Calculations on a parallel bilayer of CdCl2 on GaSe midway between AbbA BcA and AbbA CaB stacking (stacking written from the bottom layer up, anion sites capitalized, lattice mismatch fully accommodated by strain) with HSE06-D3(BJ) on r²SCAN+rVV10 geometries (remark: not checked against measurements) yield an electrostatic potential step Δφ across the slab (vacuum above minus below) of 53.9 mV.
With HSE06-D3(BJ) on r²SCAN+rVV10 geometries, we obtain for a bilayer of GaSe-type Ga2SSe (S-Ga-Ga-Se from the bottom) on GaSe midway between AbbA BccB and AbbA CaaC stacking (stacking written from the bottom layer up, anion sites capitalized, lattice mismatch fully accommodated by strain) (remark: not checked against measurements) an electrostatic potential step Δφ across the slab (vacuum above minus below) of 215.5 mV.
With rev-vdW-DF2, we obtain for ZrSe2 under SnSSe (Se-Sn-S from the bottom), AbC CaB-stacked bilayer (stacking written from the bottom layer up, anion sites capitalized, lattice mismatch fully accommodated by strain) (remark: not checked against measurements) an electrostatic potential step Δφ across the slab (vacuum above minus below) of -199.4 mV.
Calculations on a bilayer of GaSe-type GaInS2 (S-In-Ga-S from the bottom) on PtSe2 in AbC AccA stacking (stacking written from the bottom layer up, anion sites capitalized, lattice mismatch fully accommodated by strain) with rev-vdW-DF2 (remark: not checked against measurements) yield an electrostatic potential step Δφ across the slab (vacuum above minus below) of 409.3 mV, an interlayer shear mode frequency in the rigid-layer approximation of 16.1 cm^-1 and a rigid-layer breathing mode frequency of 26.1 cm^-1.